Simulation summary

compound; symmetry; method; remark; result; experiment
L21 Ni2SnZr; -; DFT-r2SCAN; metallic, and in good metals electrons carry most of the heat; "Wiedemann–Franz estimate of κe at T = 300 K 13 W/m·K; ratio of bulk modulus to shear modulus 3.00; longitudinal elastic wave velocity (vl) 5.15 km/s; sound velocity vT (shear mode) 2.47 km/s; vm 2.78 km/s; characteristic Debye temperature Θ 333 K; minimum lattice contribution to the thermal conductivity 0.91 W/m·K"; Debye temperature 318 K (Heusler)
BrCuLaNb2O7; No. 123; r²SCAN+U; -; "energy above hull (E_hull) 38 meV/atom; mass density 5.42 g/cm^3"; -
InPd14Sb; No. 123; DFT-r2SCAN; -; "5s orbital population per Sb atom (occupied states) 1.5; occupied Sb 5s band center relative to the Fermi level -10.33 eV; 5p orbital population per Sb atom (occupied states) 3.0; occupied Sb 5p band center relative to the Fermi level -4.91 eV"; -
NiPt2Sc3Sn3; No. 189; DFT-r2SCAN; -; density of states at the Fermi level 0.23 per eV per atom; -
BaEu2O5Zn; No. 62; DFT-r2SCAN; -; bulk modulus 126 GPa; -
MgZr2Al; P4/mmm; DFT-r2SCAN; -; "Bader partial charge averaged over Mg sites 1.18 e; Bader partial charge averaged over Zr sites -0.13 e; Bader partial charge averaged over Al sites -0.84 e"; -
Cl6IrKNa2; No. 146; r²SCAN+rVV10; -; volume per atom 24.9 Å3/atom; -
Li3TaO4 (lithium orthotantalate); No. 13; DFT-r2SCAN; -; "5d orbital population per Ta atom (occupied states) 2.4; centroid of the occupied Ta 5d PDOS (E_VBM = 0) -3.30 eV; 2p orbital population per O atom (occupied states) 5.1; centroid of the occupied O 2p PDOS (E_VBM = 0) -1.80 eV"; -
C10H10CuN4O6; No. 14; r²SCAN+rVV10; -; "2p orbital population per N atom (occupied states) 3.0; centroid of the occupied N 2p PDOS (E_VBM = 0) -4.85 eV; 1s orbital population per H atom (occupied states) 0.5; centroid of the occupied H 1s PDOS (E_VBM = 0) -6.80 eV"; -
SrGdAuTe3; Cmcm; r²SCAN+rVV10 shifted to the HSE06 gap; -; "refractive index along the a axis at 589 nm 3.49; RI at 589 nm (along b) 3.55; refractive index nc at 589 nm 3.68"; -
Co2SiSr; No. 194; DFT-r2SCAN; -; "Sr-site Vzz -10.9 ×10²¹ V/m²; ηQ(Sr) 0.00; absolute value of eQV_zz/h at the strontium nucleus 80.4 MHz; highest nuclear quadrupole resonance frequency of strontium 13.4 MHz; Co-site Vzz 4.30 ×10²¹ V/m²; ηQ(Co) 0.00"; -
Au2Zn3; No. 43; DFT-r2SCAN; -; "unscreened plasma energy of the conduction electrons 6.22 eV; lowest bare plasma energy over all polarisations 6.03 eV; energy of the lowest plasmon mode 11.24 eV; −Re(ε)/Im(ε) at a wavelength of 633 nm 0.60; solar absorptivity of the opaque material 24 %; luminous transmittance of a 10 nm thick film 13 %"; -